DFT results

| Crystal | Symmetry | System | Theory | Absorption edge at α = 10 μm⁻¹ [eV] | Reflectivity at 589 nm [%] | Optical constant n at 589 nm | k at 589 nm | Optical constant n at 193 nm | k at 193 nm |
|---|---|---|---|---|---|---|---|---|---|
| MgV3O4F4 | Pm | neutral O vacancy (site 3 of 4), 24-atom cell | r2SCAN | 0.802 | 6.332 | 1.577 | 0.305 | 1.897 | 0.569 |
| monoclinic PbCdNaKS₄ | C2, No. 5 | - | TPSSh | 2.624 | 19.92 | 2.612 | 0.003 | 2.055 | 1.253 |
| AgLiCdSiSe2S2 | P1 | - | HSE06 | 3.800 | 16.63 | 2.377 | 0.000 | 2.275 | 1.419 |
| orthorhombic CuLaBaS₃ | Cmcm, No. 63 | - | TPSSh | 3.535 | 19.81 | 2.604 | 0.001 | 2.573 | 1.495 |
| monoclinic MoYN₃ | C2/c, No. 15 | - | DSH | 3.500 | 22.63 | 2.815 | 0.000 | 2.296 | 1.614 |
| monoclinic Ga₄InBAs₆ | Pm, No. 6 | - | HSE06 | 2.456 | 33.68 | 3.753 | 0.215 | 1.730 | 2.892 |
| rhombohedral TiZrHfS₃Se₃ | R3, No. 146 | - | r2SCAN+D3(BJ) | 1.313 | 44.42 | 3.357 | 2.275 | 1.869 | 1.903 |
| orthorhombic SnAlLiSe₄ | Imma, No. 74 | - | OFR2 | 2.533 | 26.66 | 3.105 | 0.291 | 1.667 | 2.259 |